vdW-DF3-opt2 gives CaSnS2 [#123] a volume of 23.7 Å³/atom. G₀W₀@r²SCAN gives Sr3Ge2O3Te3 [#160] (start: r²SCAN) a least direct gap by G0W0 from r2SCAN of 2.43 eV and an excess of the least direct gap over the band gap by G0W0 from r2SCAN of 0.00 eV. r²SCAN+U predicts that In3CrO6 [R3] has a holes' least distance to the next band, among the states near their edge of 0.07 eV, a hole mass in the lightest direction of 3.99 mₑ, a hole mass in the heaviest direction of 24.72 mₑ, a holes' distance to the next band at their edge of 0.27 eV, a distance from the electrons' edge to the other spin's of 0.07 eV and a distance from the holes' edge to the other spin's of 0.98 eV. r²SCAN+rVV10, from the optical spectrum predicts that YPoSe [Immm] has a plasma energy of the free electrons of 4.35 eV. HSE gives KLi2Sb [#225] an energy of formation of -0.58 eV/atom. HSE predicts that TlSbS2 (thallium antimony sulfide) [#8] has a calculated band gap of 0.72 eV. Measurements on TlSbS2 (P-1) find a band gap of 1.56 eV (300 K, indirect, reflectivity). r²SCAN gives K2Na6Ni3Ga4 [P-3m1] a calculated band gap of 0.00 eV. HSE gives PON (phosphorus oxynitride) [#145] a calculated least direct gap of 7.39 eV and a density of 2.98 g/cm³. PBEsol against the same mixture predicts that InZrS2 [#160] (compare: mixture) has an energy in PBEsol above the mixture of its competing phases of 30 meV per atom. HSE gives Sr2GaNbO6 [#87] a volume of 12.2 Å³/atom. phonons alone in r²SCAN, at 300 K predicts that HfSbTe [#71] has a mean free path of electrons at 300 K of 16.6 nm. r²SCAN gives La3ThO [#221] (treated as non-magnetic) a volume of 27.5 Å³/atom.